Calculated properties

r2SCAN meta-GGA predicts that Zn2SnSe4 (I-42m, no. 121) has an enthalpy of formation of -0.65 eV per atom.

r2SCAN meta-GGA predicts that Y4Ge2N (I4/mmm) has an enthalpy of formation of -1.15 eV per atom.

HSE06 hybrid DFT predicts that BaAg6O4 (Pnna, no. 52) has an enthalpy of formation of -0.56 eV per atom.

optB86b-vdW gives Bi3InS6 (P21/m, no. 11) an enthalpy of formation of -0.46 eV per atom.